First-principles data

1. PbHfSiO5 (space group C2/c): HSE06 density 7.537 g/cm³, mean distance to the nearest neighbour 1.814 Å, lattice constant a 6.945 Å, lattice constant b 9.184 Å, lattice constant c 7.513 Å, β of the conventional cell 114.8 °
2. silicon dioxide (SiO2) (space group P212121), (001)-plane biaxial strain: -0.5%: PBEsol hole mass (harmonic mean over directions) 1.818 m_e, energy relative to the unstrained cell 0.291 meV/atom, mean in-plane stress, positive in tension -0.201 GPa